Calculated properties

NbMo3 (space group P4/mmm) was studied in PBEsol, where its near-Fermi-level density of states (DOS, window half-width ≈ 0.2 eV) equals 0.500 states/eV per atom, its Fermi-surface average of vF equals 7.302 10⁵ m/s, its GH equals 112.5 GPa, its E_Hill equals 294.4 GPa, its elastic stiffness coefficient c11 equals 399.6 GPa and its elastic stiffness coefficient c12 equals 218.1 GPa.
ScPdNiIn (space group F-43m) was studied in LDA, where its near-Fermi-level density of states (DOS, window half-width ≈ 0.2 eV) equals 0.541 states/eV per atom and its Fermi-surface average of vF equals 5.591 10⁵ m/s.
LaNi2P2 (space group I4/mmm) was studied in PBEsol+SOC, where its near-Fermi-level density of states (DOS, window half-width ≈ 0.2 eV) equals 0.415 states/eV per atom.
Within OFR2, Cu2Sc (space group No. 191) (lattice fixed to that of ScZn2) is found to have a near-Fermi-level density of states (DOS, window half-width ≈ 0.2 eV) of 0.722 states/eV per atom and a Fermi-surface average of vF of 4.370 10⁵ m/s.